Calculated properties

Crystal & Symmetry & Method & Remark & Formation energy per atom [eV per atom] \\
\hline
tetragonal Ba$_4$SbTe$_2$Cl & I4/mmm & hybrid DFT (HSE06) & - & -1.9 \\
trigonal K$_3$H$_2$Br & P$\bar{3}$m1 & DFT (LDA) & - & -1.0 \\
tetragonal LaB$_2$C$_2$ & P4/mbm & DFT (PBEsol) & - & -0.5 \\
monoclinic Zr$_2$Au & C2/m & DFT (LDA) & doubtful: it includes the strain energy of another functional's geometry & -0.4 \\